formula; symmetry; functional; remark; result; experiment
LuHS; No. 187; r2SCAN meta-GGA; -; "theoretical density 8.23 g/cm^3; formation energy ΔEcp relative to the most competing phases -103 meV atom⁻¹; cohesive energy 4.91 eV per atom"; -
MgHgSe2; I-42d; r2SCAN+rVV10; -; "highest hole effective mass in any crystal direction 1.01 m₀; splitting between the top two valence bands at the VBM 0.04 eV; minimum CB to CB+1 separation ΔE_min around the CBM 1.93 eV; minimum energy spacing between the highest and second-highest valence bands near the band edge 0.00 eV"; -
Na2CaHfO4; No. 8; HSE06 hybrid DFT; -; "theoretical minimum direct energy gap 5.65 eV; theoretical electronic band gap Eg with SOC included 5.61 eV"; -
WMoAs2Se2; No. 38; r2SCAN meta-GGA; -; ΔHf -0.31 eV per atom; -
LiCaAuSn; No. 216; linear response in PBEsol; -; λ 0.14; -
LiLaS2; No. 166; r2SCAN+rVV10; -; theoretical minimum direct energy gap 3.07 eV; -
ScF2; No. 164; r2SCAN+rVV10; the magnetic order is undecided; "largest atomic magnetic moment 0.56 Bohr magnetons; spontaneous magnetization 0.00 T; Fermi-level spin polarization magnitude 0.0 %; lowest energy among non-FM spin configurations, referenced to FM -2 meV per magnetic atom"; -
α-MoSi2; I4/mmm; r2SCAN+rVV10; -; ΔHf -0.50 eV per atom; formation enthalpy = -132 kJ/mol
CsSbF6; No. 148; DD-r2SCANH with spin-orbit coupling; -; theoretical Eg 11.83 eV; -
BaCa2Bi2; P-3m1; HSE06 with spin-orbit coupling; -; "HSE06 band-gap energy (SOC included) 1.18 eV; HSE06 spin splitting at the valence band maximum 0.000 meV; Rashba parameter at the valence band maximum (HSE06) 0.00 eV Å; CBM spin splitting (HSE06) 0.000 meV; Rashba spin-orbit coupling parameter at the bottom of the conduction band in HSE06 0.00 eV Å; valence-band-edge valley splitting calculated with HSE06 0.000 meV"; -
BiCO2I3; No. 123; r2SCAN+D4; -; theoretical minimum direct energy gap 0.44 eV; -
CsAc2CuS4; No. 63; HSE06 hybrid DFT; -; theoretical Eg 2.23 eV; -
NaLiTe; No. 129; a learned potential, quasi-harmonic to first order, on a structure that the potential relaxed and DFT didn't; -; "orientationally averaged coefficient of linear thermal expansion α at 300 K from a machine-learned interatomic potential 33.1 ppm/°C; average Grüneisen parameter at 300 K from a machine-learning potential 1.64; (∂P/∂T)_V at 300 K from a machine-learned interatomic potential 2.57 MPa/K; MLIP-predicted coefficient of thermal expansion αa at 300 K 34.0 ppm/°C; b-axis CTE at 300 K (ML potential) 34.0 ppm/°C; thermal expansion coefficient along the c axis at 300 K from a machine-learned potential 31.4 ppm/°C"; -
LiPdZn2; Fm-3m; phonons alone in r2SCAN, at 300 K; -; electron MFP at 300 K from r²SCAN 12.7 nm; -
Cs2TlAsI6; R-3; r2SCAN with spin-orbit coupling; -; r2SCAN VBM valley splitting 0.000 meV; -
Sr2ZnTeO6; I4/m; DD-r2SCANH with spin-orbit coupling; -; DD-r²SCANH direct–fundamental gap difference Eg,dir − Eg 0.05 eV; -
RbBeBr3; No. 71; r2SCAN+rVV10; -; volume per atom 29.9 Å^3/atom; -
TlTaSe2; No. 187; r2SCAN+rVV10, for the best-conducting or the mean polarisation; -; lowest plasmon excitation energy (polarization-averaged or polarized along the best-conducting direction) 1.47 eV; -
L-SbOF; Pnma; the Bethe-Salpeter equation (on r2SCAN's bands); -; "singlet–triplet energy gap ΔEST 582.6 meV; Bethe-Salpeter binding energy Eb of the first singlet exciton 0.505 eV"; -
AgBe2InTe4; No. 82; r2SCAN meta-GGA; -; "theoretical density 5.64 g/cm^3; formation energy ΔEcp relative to the most competing phases 27 meV atom⁻¹; cohesive energy 3.14 eV per atom"; -
TlNbOBr4; C2; a switching path; -; ideal polarisation reversal field 3.4 MV/cm; -
MgIrAl2; No. 136; r2SCAN meta-GGA; -; magnetization M 0.00 μB per atom; -
Li2Ba3Ag2Au2; I4/mmm; DFT (PBE); -; magnetization M 0.00 μB per atom; -
Ti2B; Cmcm; r2SCAN meta-GGA; -; "largest atomic magnetic moment 0.55 Bohr magnetons; spontaneous magnetization 0.00 T; Fermi-level spin polarization magnitude 0.0 %; lowest energy among non-FM spin configurations, referenced to FM -10 meV per magnetic atom"; -